DFT results

DFT-PBEsol gives MgBeSn2P2As2 in P1 ((001) plane strained biaxially by +3%, remaining dimensions unchanged) a strain energy per atom of 16.88 meV per atom and a direction-averaged in-plane stress σ_ip (positive for tension) of 3.643 GPa. r2SCAN+SOC gives Ba2PbF6 in Immm (+1.6% biaxial strain in the (010) plane) a strain energy per atom of 2.999 meV per atom and a direction-averaged in-plane stress σ_ip (positive for tension) of 1.579 GPa. PBEsol+D3(BJ) predicts that Rb2SCl6 in Fm-3m ([111] axis strained by +1%, remaining dimensions unchanged) has a strain energy per atom of 0.292 meV per atom and a uniaxial tensile stress (negative in compression) of 0.370 GPa. DFT (LDA) predicts that Pb2CdI6 in P-31m ((0001) plane strained biaxially by -2.25%, remaining dimensions unchanged) has a strain energy per atom of 5.915 meV per atom and a direction-averaged in-plane stress σ_ip (positive for tension) of -1.169 GPa. GAM predicts that CrSi2 in Fddd (+3% isotropic strain within the (001) plane) has a strain energy per atom of 31.94 meV per atom and a direction-averaged in-plane stress σ_ip (positive for tension) of 15.50 GPa. DFT (LDA) gives SrCu2O2 in I41/amd (under uniaxial strain of +0.8% in the [110] direction) a strain energy per atom of 0.175 meV per atom and a uniaxial tensile stress (negative in compression) of 0.518 GPa. PET-OMat-S (machine-learned potential) gives D022 TaAl3 in I4/mmm (-0.5% isotropic strain within the (100) plane) a strain energy per atom of 0.566 meV per atom and a direction-averaged in-plane stress σ_ip (positive for tension) of -1.162 GPa. DFT-PBEsol predicts that BiMoN3 in Cmcm (-2% isotropic strain within the (001) plane) has a strain energy per atom of 9.829 meV per atom and a direction-averaged in-plane stress σ_ip (positive for tension) of -5.926 GPa.